Computed values

We ran r²SCAN+rVV10 on Ti_In in ordered In₀.₇₅Al₀.₂₅As [No. 215] (alloy with ordered site occupancies) and found that its d_min(Ti–As), q = +1 is 2.49 Å, its displacement of Ti from the lattice site in charge state +1 is 0.01 Å, its d_min(Ti–As), q = 0 is 2.53 Å and its displacement of Ti from the lattice site in charge state 0 is 0.01 Å. We ran DD-r²SCAN on W_Ge in Ge (lowest-energy structure taken separately for each charge) (remark: the spin is unsure) and found that its P_min (q = -1, EF at VBM), lowest principal value of the elastic dipole tensor Pij (P > 0 for expansion) is 1.5 eV, its intermediate principal value of the force dipole tensor (elastic dipole, positive for dilation of the crystal) in the -1 charge state, EF at the valence band top is 1.5 eV and its elastic dipole tensor, max. principal value (q = -1, EF at VBM, > 0 for expansion) is 3.2 eV. We ran DD-PBE0 + transition-state theory with r²SCAN prefactors on an O vacancy in amorphous In-Zn oxide (In:Zn = 1:2) (156-atom sample no. 1) (remark: a learned potential made the glass; not checked against measurements) and found that its effective activation energy of defect diffusion, charge state +2, 100 to 400 °C is 1.38 eV and its log10 of the Arrhenius prefactor of the diffusivity in cm²/s for charge +2 between 100 and 400 °C is -1.1. When Co at the Ru(0001)/TiN(111) coincidence interface with N-terminated TiN (solute coverage 1 atom per 1.01 nm², 16:13 coincidence cell, 13.9° rotation, TiN strained 0.3% and 0.3%) is calculated with r2SCAN (remark: not checked against measurements; an idealized interface, with no sites tried inside the TiN), the surface segregation energy, substitutional solute in bulk Ru to the Ru fracture surface, negative if bound is -0.39 eV. We ran PBE0-D3(BJ) on gaseous SiF and found that its coordination bond length Si-F, central atom to ligand is 1.612 Å, its IAO partial charge of the central Si atom is 0.53 e and its net Bader charge on the Si center is 0.88 e. We ran PBE0-D3(BJ)//ωB97X-D3(BJ) on the gas-phase ion-pair dissociation e⁻ + ZrBr₂ → ZrBr⁺ + Br⁻ + e⁻ (remark: not checked against measurements) and found that its thermochemical reaction threshold ΔE(0 K) is 7.93 eV. We ran CCSD(T)//ωB97X-D3(BJ) on the gas-phase protolysis HfF4 + HCl → HfClF3 + HF (remark: the same calculation in ωB97M-V missed its lab check on transition metals' reaction enthalpies) and found that its ΔrH(298 K) is 21.3 kJ/mol. When an isolated [111] nanowire with a diameter of 0.47 nm, made of Ag [No. 225] (periodic cell containing 7 atoms) is calculated with PBEsol on rescaled r²SCAN geometries (remark: not checked against measurements; run without spin, though it may be magnetic), the per-atom excess energy E_exc vs. bulk (0 K) is 1.207 eV/atom and the effective surface energy γ_eff at 0 K (excess energy per nominal area) is 1.34 J/m². When the reaction Hf(NMe2)4 → C8H23HfN4* + H* (by C-H scission; Hf(NMe2)4 = tetrakis(dimethylamido)hafnium) at a full inhibitor layer of aniline (bound by aniline → C6H6N* + ½ H2; 2.0 per nm²), less one molecule per cell, on clean (0001) surface of cobalt (supercell area of 1.47 nm²) is calculated with rev-vdW-DF2//r²SCAN+rVV10 (remark: not checked against measurements; no path to this product was searched), the energy of the adsorbed products relative to the separated reactants is -1.39 eV. When a neutral Co atom interacting with a neutral Ag atom in vacuum (lowest-lying state found, measured from the free-atom dissociation limit) is calculated with scalar-relativistic Hartree-Fock (remark: not checked against measurements), the potential energy of interaction with the atoms 0.7 Å apart is 579.9 eV, the potential energy of interaction with the atoms 0.8 Å apart is 342.5 eV, the potential energy of interaction with the atoms 0.9 Å apart is 213.9 eV, the potential energy of interaction with the atoms 1 Å apart is 138.1 eV, the potential energy of interaction with the atoms 1.1 Å apart is 90.52 eV and the potential energy of interaction with the atoms 1.2 Å apart is 60.78 eV. When the reaction O-H* + HfCp(NMe2)3 → O-Hf(C5H5)(NMe2)2* + HNMe2 (HfCp(NMe2)3 = (cyclopentadienyl)tris(dimethylamido)hafnium) at a full inhibitor layer of pivalic acid (bound by tBuCOOH + OH* → C5H9O2* + H2O; 2.8 per nm²), less one molecule per cell, on amorphous SiO₂ with 4.1×10¹⁴ OH/cm² (supercell area of 1.45 nm²) is calculated with HSE06-D3(BJ)//r²SCAN+rVV10 (remark: not checked against measurements; one patch of a glass that a learned potential made; the slab has a lower form), the energy of the adsorbed products relative to the separated reactants is -0.34 eV. When single palladium atom on free-standing graphene with a four-atom vacancy centred on one C with its three neighbours, its 6 edge atoms each bonded to one H (at its adsorption site) is calculated with r²SCAN+rVV10 (remark: this method missed its lab check), the normal distance to the central plane of the 2D layer is 0.85 Å. We ran HSE06 on r²SCAN geometries on a Ga atom (neighbours O at 1.84, 1.84, 1.85 and 1.86 Å; nearest metal Ga at 3.09 Å; 4.5 Å from the defect) at an O vacancy holding one H (charge 0; as H on metal; the missing O was bonded to 3 Ga; nearest metals Ga at 1.8 Å, Ga at 2.0 Å, Ga at 2.2 Å, Ga at 3.2 Å and Ga at 3.3 Å) in amorphous Ga₂O₃ (remark: not checked against measurements; a learned potential made the glass; this method's Ga and In couplings were 30 to 70% too small in two measured radicals; the isotropic part lacks core polarization; this form is never the stable one in HSE06) and found that its a_iso for ⁶⁹Ga is 107 MHz, its ⁶⁹Ga hyperfine tensor principal component with the smallest absolute value is 104 MHz, its intermediate-magnitude principal component of the gallium-69 hyperfine interaction is 104 MHz and its largest-magnitude principal value of the ⁶⁹Ga hyperfine tensor is 113 MHz. We ran LAK on r²SCAN geometries on an O atom (bonded to 3 In and 1 Zn at 2.05 to 2.42 Å) in amorphous indium-zinc oxide (1:1 In:Zn) (defect-free, melt-quenched sample 3) (remark: such values missed their lab check; a learned potential made the glass) and found that its ¹⁷O quadrupole coupling constant (C_Q) is 3.69 MHz. When an ordered monolayer of the phosphonic acid C8H19O3P (R-PO(OH)2 → RPO3H* + H*, R = octyl, H* on a surface anion) on adsorbate-free anatase TiO₂(101) (2.58 molecules/nm², 1 per cell) is calculated with rev-vdW-DF2 (remark: this kind of calculation missed its lab check; such changes were mostly too negative), the coating-induced vacuum level shift without band bending is -1.35 eV. When Auᵢ in Si (charge +1, atom: Si with 4 Si at 2.32 to 2.57 Å and 1 Au at 2.45 Å, 2.4 Å from the defect) is calculated with HSE06 ΔSCF on r²SCAN geometries (remark: such values missed their lab check; one k-point can split like atoms by about 0.3 eV; the frozen core may make Si's shifts 10 to 20% too large), the change in silicon 2p binding energy from its perfect-crystal value is 0.61 eV.